Computed values

## monoclinic Tl$_{2}$Sc$_{2}$ZrSe$_{6}$ in C2/m, #12
HSE06 results
computed band gap: 1.31 eV

## triclinic AgH$_{3}$F$_{6}$ in P-1, #2
HSE06 results
computed band gap: 2.29 eV

## rhombohedral CaReF$_{6}$ in R-3, #148
HSE06 results
computed band gap: 4.25 eV

## Ba2InZrO6 in P4/mmm
HSE06 results
computed band gap: 0.00 eV

## Sc2GaAl2 in Amm2
r2SCAN results
computed band gap: 0.00 eV

## triclinic Hf$_{15}$SiO$_{32}$ in P1, #1
r2SCAN results
computed band gap: 4.70 eV

## trigonal In$_{2}$AlF$_{9}$ in P321, #150
r2SCAN results
computed band gap: 5.54 eV

## orthorhombic CaZnCo$_{2}$F$_{8}$ in Cmmm, #65
HSE06 results
computed band gap: 5.16 eV

## monoclinic Y$_{2}$Sc$_{3}$PuS$_{6}$ in C2/m, #12
HSE06 results
computed band gap: 0.00 eV

## TiTcRhSn in F-43m
HSE06 results
computed band gap: 0.43 eV

## CsCu2NbTe4 in Pna21
r2SCAN+rVV10 results
computed band gap: 1.18 eV

## Zn3Co2Al4O12 in C2/m
HSE06 results
computed band gap: 4.41 eV